{"formula": "α-cristobalite SiO2(101) with 4.9 single silanols per nm²", "case": "band of the Si-O stretch of O bonded to Mg and Si (one mode per cell) at the reacting site after the step Mg-O-H* + HfCl4 → Mg-O-HfCl3* + HCl (earlier: MgCp2 binds at O-H and loses Cp as CpH, then H2O replaces the grafted group's Cp with OH, releasing CpH), 1.6 nm² cell", "xc": "r2SCAN+rVV10", "remark": "such values missed their lab check in r2SCAN+rVV10; the product may have lower forms", "band position (harmonic approximation) [1/cm]": 1109, "harmonic wavenumber with deuterium substituted for hydrogen [1/cm]": 1109}